Simulation summary

AlGd3MnS7 in P6_3, hexagonal / r2SCAN / G: 36.6 GPa / Young's modulus E: 91.9 GPa / Poisson coefficient: 0.26 / mass per unit volume: 5.09 g/cc / bulk modulus (K): 62.9 GPa / universal anisotropy: 0.17